Formula; Space group; System; Theory; Remark; Result
interstitial O2 molecule in a-InGaZnO of composition In:Ga:Zn = 1:1:2; -; -; r2SCAN; "a learned potential made the glass; not checked against measurements, and a related check on crystals missed"; "standard deviation of the (0/-2) charge transition level across sites adjacent to voids 0.23 eV; standard deviation of the (0/-1) charge transition level across sites adjacent to voids 0.22 eV; standard deviation of the (-1/-2) charge transition level across sites adjacent to voids 0.34 eV"
gaseous SbCl2(NHMe); -; -; PBE0-D3(BJ); -; "d_min(Sb-Cl), central atom to ligand 2.346 Å; max. Sb-Cl bond length (central atom to ligand) 2.369 Å; Sb-N bond length (central atom to ligand) 1.988 Å; intrinsic atomic orbital partial charge on the central antimony 1.09 e; net Bader charge on the Sb center 1.61 e"
reaction Rh(cod)(Cp)* → Rh(Cp)* + cod* on Rh(111); -; cod: 1,5-cyclooctadiene; harmonic transition-state theory on RPBE//rev-vdW-DF2; "DFT didn't follow the whole path; the reactant is unbound in this method, so this means little"; "log10 of the forward rate coefficient in s⁻¹ at 200 °C -6.8; log10 of the forward rate coefficient in s⁻¹ at 300 °C -3.2; log10 of the forward rate coefficient in s⁻¹ at 400 °C -0.7"
a-HfO2 with a surface OH coverage of 6.7 per nm²; -; "reaction O-[C6H11]* + Hf(NMe2)4 → O-Hf(NMe2)3* + [C6H11]NMe2 (Hf(NMe2)4 = tetrakis(dimethylamido)hafnium) at a full inhibitor layer of 3-hexyne (bound by hexyne + H* → C6H11*; 2.5 per nm²), less one molecule per cell,, slab cell with a surface area of 1.19 nm²"; HSE06-D3(BJ)//r²SCAN+rVV10; "not checked against measurements; one patch of a glass that a learned potential made"; final-state energy with products adsorbed, relative to reactants at infinite separation -1.55 eV
Pd2Si; P-62m; migration of a lattice Pd atom into a neighboring V_Pd site, diffusion step of 2.97 Å between crystallographically equivalent Pd sites, Wyckoff position 3f, displacement 0.26, -0.26, 0 in lattice coordinates; RPBE + a wind-force scattering model; "the same calculation in r2SCAN missed its lab check; the crystal distorts easily, so it may depend on the cell; may depend on the cell's size; its sign is often wrong in transition metals"; electron-wind parameter K = ρZ_wind for I ∥ jump vector, counted negative when the wind drives the atom along the electron flow -144 μΩ cm
reaction Al(Me-amd)(CH3)* → Al(CH3)* + Me-amd* on Ru(0001); -; Me-amd: N,N'-dimethylacetamidinate; harmonic transition-state theory on optB88-vdW//rev-vdW-DF2; the same calculation in rev-vdW-DF2 missed its lab check on barriers; "log10 of the forward rate coefficient in s⁻¹ at 200 °C 9.5; log10 of the forward rate coefficient in s⁻¹ at 300 °C 10.2; log10 of the forward rate coefficient in s⁻¹ at 400 °C 10.8; base-10 logarithm of the per-site reverse rate constant in s⁻¹ at 300 °C and unit coverages 9.7"
amorphous SiO2 surface at a coverage of 4.1 OH per nm²; -; Hf atom (bonded to 4 F, and to 2 O of the surface) of intact adsorbed HfF4, adsorbate coverage of 0.69 per nm²; PBEsol ΔSCF on r²SCAN+rVV10 geometries; "not checked against measurements; one small patch, and a learned potential made the glass; the surface is metastable, as it has a lower form; less sure for a transition metal in a compound"; Hf 4f7/2 binding energy shift relative to Hf bonded to 4 F in gas-phase HfF4 -2.02 eV
4H-SiC; -; Co_Si center, 4H polytype, charge 0, spin 1/2, on the hexagonal site of Si, about Cs symmetry, nucleus: Si with 4 C at 1.88 to 1.90 Å, 3.06 Å from the atom with the most spin, mean of 4 alike; HSE06; "may be spin-contaminated; the isotropic part lacks core polarization"; "²⁹Si A-tensor principal component of least magnitude -10.4 MHz; ²⁹Si A-tensor principal component of second-largest magnitude -11.7 MHz; silicon-29 hyperfine interaction along the principal axis of strongest coupling -13.5 MHz"
aqueous cleavage of the Si-O bond of SiF2-O in the ring SiF2O(SiH2O) (a cluster model of strained SiO2) by acid hydrolysis with H3O⁺; -; 3 extra explicit H2O, [etchant] = 1 M, associative pathway; LC-ωPBE-D3(BJ)/SMD//B3LYP-D4; "this method missed its lab check; rough, as its top isn't a saddle; probably too high, as the hydronium must stay beside the bond"; "free energy of activation ΔG_act (25 °C, max. rise from reactants or any prior minimum) 38.4 kJ/mol; log10 k (Eyring, per bond, k in s⁻¹, 25 °C, 1 M etchant) 6.1"
gas-phase ion-pair formation e⁻ + Ge(SiMe3)Cl3 → GeCl3⁻ + SiMe3⁺ + e⁻; -; -; r²SCAN-D4//ωB97X-D3(BJ); not checked against measurements; thermochemical threshold at 0 K 5.76 eV
nitrogen-on-oxygen substitutional defect in amorphous indium-gallium-zinc oxide (In:Ga:Zn molar ratio of 5:1:3); -; charge +1, as N bonded to an O, with O bonded to Zn at 1.97 Å, In at 2.09 Å, In at 2.25 Å, and N bonded to In at 2.13 Å, Zn at 2.17 Å, In at 2.25 Å; r2SCAN; a learned potential made the glass; "oxygen–nitrogen bond length 1.582 Å; highest harmonic wavenumber of the defect with the host atoms frozen 699 cm^-1; AIM charge q(O) of that atom -0.95 e; AIM charge q(N) of that atom -0.85 e"
formation of [IrH(CH3O)(acac)(CO)2] by gas-phase oxidative addition of CH3OH to [Ir(acac)(CO)2]; -; acac: acetylacetonate; ωB97M-V//ωB97X-D3(BJ); this method missed its lab check on activation energies; enthalpy of the singlet transition state relative to the separated reactants at 298 K 170.0 kJ/mol
P-4m2 phase of Si3Ge in which arsenic substitutes for 4.17% of the silicon atoms (1.5×10²¹ dopants per cm³); -; ordered alloy, periodic array of neutral dopants, site beside 2 Si and 2 Ge, at the undoped r2SCAN lattice, site symmetry mm2, no spin-orbit coupling; r2SCAN; "not checked against measurements; another form is close in energy, and other methods may prefer it"; number of free electrons per dopant atom 1
amorphous Si2N2O with 1.7 NH2, 3.4 OH and 3.4 NH per nm²; -; (dimethylamino)trimethylsilane adsorbed, 1.18 nm² cell; r²SCAN+rVV10; "one patch of a glass that a learned potential made; the slab has a lower form"; "change in the cell's dipole moment on adsorption (positive if its positive end points outward) 0.33 e Å; shift in the adsorption energy due to zero-point vibrations 0.05 eV; entropy of adsorption in the harmonic approximation at 250 °C and 1 bar -191 J/(mol K)"
the transition state of the gas-phase ligand exchange MoO2Br2 + SiH2Cl2 → MoH(O)2Br + SiHBrCl2; -; singlet path; ωB97X-D3(BJ); -; "distance between the Mo and Br atoms of the bond being broken 2.59 Å; MBO of the breaking Mo–Br bond 0.65; distance between the Si and H atoms of the bond being broken 1.61 Å; MBO of the breaking Si–H bond 0.48; d(Mo–H) of the forming bond 1.82 Å; Mayer bond order (MBO) of the Mo–H bond being formed 0.40"
GaAs; F-43m; Si on As's site at the As core of the 90° Shockley partial, Burgers vector 1/6⟨112⟩, line along ⟨110⟩, glide plane (111), core structure: glide set, with the double-period reconstruction, one defect per 16.0 Å of line; r2SCAN; "this method missed its lab check in Si; includes the potential of a charged line, which depends on the cell"; defect–dislocation interaction energy at defect charge q = -1, with attraction counted as positive 0.89 eV
(2×1)-reconstructed Si(100) surface with each dimer atom capped by one H; -; "Cl atom (in ClOS; bonded to S) of reacted SOCl2 (split into ClOS (on Si) and Cl (on Si)), adsorbate coverage of 0.85 per nm²"; r²SCAN ΔSCF on r²SCAN+rVV10 geometries; "not checked against measurements; other products may be lower; less sure, as electrons probably drifted into a level that the hole pulls down"; "Cl 2p3/2 core-level shift with respect to S-bound Cl in gaseous SOCl2 -1.98 eV; core-hole screening part of the Cl 2p3/2 CLS relative to Cl bonded to S in an isolated SOCl2 molecule -1.53 eV"
one Sc atom on free-standing graphene with a N-substituted C monovacancy (3 N atoms replacing the rim atoms); -; -; r²SCAN+rVV10; "not checked against measurements; the saddle is unconfirmed; an electronic state is unsure; leaving the opening costs more"; ΔE‡ for passage through the sheet, relative to the landing site 2.49 eV
capacitor at V = 0 (film: wurtzite Al0.67Sc0.33N (0001), both electrodes: TaC (111) with C termination); -; single-domain film of 8 cation layers, zigzag-chain ordering of the minority cation, abrupt interfaces, rocksalt TaC coherently strained to the film; r²SCAN+rVV10; "this method missed its lab check; includes any change in the interface's bonding"; "n-type Schottky barrier for P away from the electrode relative to P toward it -0.42 eV; thick-film-scaled change in the interfacial barrier EC − EF on ferroelectric switching (P away from minus toward the electrode) -0.41 eV; effective screening length λ_eff -0.017 Å"
dissociative (e,2e) reaction of gas-phase Ge(OAc)2 leading to neutral Ge(OAc) and structurally rearranged OAc⁺; -; -; r²SCAN-D4//ωB97X-D3(BJ); not checked against measurements; thermochemical threshold at 0 K 11.87 eV
CO(ads) on (Ni,Si)-terminated NiSi(111) (Si precoverage = 13.0 atoms/nm²); -; lateral cell area: 1.16 nm²; rev-vdW-DF2; this method missed its lab check on clean surfaces; "ΔE_ads (negative for stable adsorption) -0.29 eV; change in E_ads with respect to the pristine surface (positive = less strongly bound) 0.72 eV"
SiGe (space group F-43m) doped with 2.2×10²⁰ cm⁻³ C occupying 0.926% of the Si sublattice; -; ordered alloy phase, periodic dopants in the neutral charge state, undoped r2SCAN lattice vectors, spin-orbit effects omitted; TASK on r²SCAN geometries; the same calculation in HSE06 missed its lab check; calculated ΔEg on doping (host-like band edges) 0.002 eV
the gas-phase reaction Al(CH3CH(CH3)O)(CH3)2 + Si(OH)(OSiH3)3 → Al(CH3CH(CH3)O)(CH3)(OH) + Si(CH3)(OSiH3)3; -; "second reactant: a molecular model of a lone silanol; surface modeled: silica"; ωB97X-D3(BJ); -; "entropy of activation at 298 K with respect to the free reactants (singlet channel, 1 bar standard state) -271.9 J/(mol K); change in zero-point energy on going from the free reactants to the singlet transition state 13.1 kJ/mol"
RuAl; Pm-3m; free-standing 1.04 nm thick (100) film, 7 atomic layers, both faces Al-terminated, with 5.6 F atoms/nm² adsorbed in an ordered layer on the top face, 300 K, current along [010]; r2SCAN; not checked against measurements; "ballistic conductance per unit width at E − EF = -0.2 eV 13.7 G₀/nm; ballistic conductance per unit width at E − EF = -0.1 eV 12.9 G₀/nm; ballistic conductance per unit width at E − EF = +0.1 eV 9.85 G₀/nm; ballistic conductance per unit width at E − EF = +0.2 eV 8.62 G₀/nm"